DFT results

Mo2ReS4Se2 (space group P3m1) by optB88-vdW => mean density of states in a window of roughly ±0.2 eV centred on E_F 0.308 states/eV per atom
tetragonal TaRu₂Al₅ (space group I4/mmm, no. 139), under 6 GPa pressure by DFT-r2SCAN => mean density of states in a window of roughly ±0.2 eV centred on E_F 0.605 states/eV per atom, Hill-averaged shear modulus G_H 100.9 GPa, aggregate Young's modulus Y (VRH) 254.5 GPa, elastic constant C11 321.9 GPa, elastic constant C12 82.89 GPa, elastic constant C13 136.6 GPa
PbMoF6 (space group R-3m) by DFT-PBEsol => mean density of states in a window of roughly ±0.2 eV centred on E_F 0.897 states/eV per atom, degree of spin polarisation around E_F 100 %, maximum spin magnetic moment on a single atom 1.673 Bohr magnetons
TaMoRuCo4Rh (space group Amm2), -1.5% uniaxial strain along [100] by DFT-PBEsol => mean density of states in a window of roughly ±0.2 eV centred on E_F 0.808 states/eV per atom, ΔE vs. the undeformed cell 4.251 meV atom⁻¹, longitudinal stress in uniaxial tension (+) or compression (−) -7.290 GPa
Pt2Mo-type VNi₂ (space group Immm, no. 71), +1.5% [010]/[100] shear strain by r2SCAN+rVV10 => mean density of states in a window of roughly ±0.2 eV centred on E_F 0.807 states/eV per atom, mean Fermi velocity ⟨v_F⟩ 3.659 10⁵ m/s, ΔE vs. the undeformed cell 1.152 meV atom⁻¹, shear stress component 2.233 GPa
orthorhombic Cd₂LuPt (space group Cmcm, no. 63) by optB88-vdW => mean density of states in a window of roughly ±0.2 eV centred on E_F 0.446 states/eV per atom
tetragonal FeCo₂Rh (space group I4/mmm, no. 139) by DFT-HSE06 (remark: doubtful: the run may have ended in a false, metastable or unconverged electronic or spin state) => mean density of states in a window of roughly ±0.2 eV centred on E_F 0.498 states/eV per atom, degree of spin polarisation around E_F -58.10 %, maximum spin magnetic moment on a single atom 3.490 Bohr magnetons, relative energy vs. the I4̄m2 polymorph 39.24 meV atom⁻¹
cubic CaIn (space group Pm3̄m, no. 221), using the CaLi cell parameters by HSE12s+SOC => mean density of states in a window of roughly ±0.2 eV centred on E_F 0.441 states/eV per atom, mean Fermi velocity ⟨v_F⟩ 10.43 10⁵ m/s, Hill-averaged shear modulus G_H 16.42 GPa, aggregate Young's modulus Y (VRH) 38.35 GPa, elastic constant C11 32.16 GPa, elastic constant C12 12.76 GPa
tetragonal Ru₄Ni₅ (space group I4/mmm, no. 139) by r2SCAN+rVV10 => mean density of states in a window of roughly ±0.2 eV centred on E_F 1.433 states/eV per atom
rhombohedral tungsten diselenide (space group R3̄m, no. 166) by DFT (LDA) => mean density of states in a window of roughly ±0.2 eV centred on E_F 0.404 states/eV per atom
tetragonal FeRu₄In₅ (space group P4/mmm, no. 123), under 10 GPa pressure by DFT-PBEsol => mean density of states in a window of roughly ±0.2 eV centred on E_F 1.081 states/eV per atom, degree of spin polarisation around E_F -26.60 %, maximum spin magnetic moment on a single atom 1.938 Bohr magnetons
RuCu2 (space group P-3m1), on the lattice of NiCu2 by DFT-PBEsol => mean density of states in a window of roughly ±0.2 eV centred on E_F 0.749 states/eV per atom, mean Fermi velocity ⟨v_F⟩ 4.805 10⁵ m/s
CuMo8 (space group I4/mmm), +1.5% uniaxial strain along [110], other dimensions held by DFT-HSE06 => mean density of states in a window of roughly ±0.2 eV centred on E_F 0.580 states/eV per atom, ΔE vs. the undeformed cell 3.607 meV atom⁻¹, longitudinal stress in uniaxial tension (+) or compression (−) 4.982 GPa
trigonal Cr₅Si (space group P3̄m1, no. 164), using the Fe₅Si cell parameters by DFT-PBEsol => mean density of states in a window of roughly ±0.2 eV centred on E_F 0.731 states/eV per atom
triclinic Ba₂HfBiO₆ (space group P1̄, no. 2) by DFT-PBEsol => mean density of states in a window of roughly ±0.2 eV centred on E_F 0.246 states/eV per atom
tetragonal NiPd₅Si₃ (space group I4̄m2, no. 119), -1.5% strain applied along the [100] axis by r2SCAN-L => mean density of states in a window of roughly ±0.2 eV centred on E_F 0.529 states/eV per atom